First-principles data

crystal  symmetry  case  method  result
Ag1 Al1 Zr2  Pmmm, no. 47  -  PBEsol  lowest optical phonon at the zone centre (negative if imaginary) 118.1 cm⁻¹; electron-phonon coupling constant λ 0.592; electrons' mean free path at 300 K 3.848 nm
Co2 Ge1 Ti1  I4/mmm, no. 139  -  PBEsol+DMFT  largest lasting moment of a d shell in the paramagnet 0.489 μB; largest instantaneous moment of a d shell 1.437 μB; mass enhancement of the quasiparticles 1.872
Al4 Ni3 Pt1  Pmmm, no. 47  -  PBEsol  bulk modulus 179 GPa
CdHgZn2S4  R3m  -4.5% uniaxial strain along [11-20]  LDA  energy relative to the unstrained cell 9.403 meV/atom; uniaxial stress, positive in tension -3.116 GPa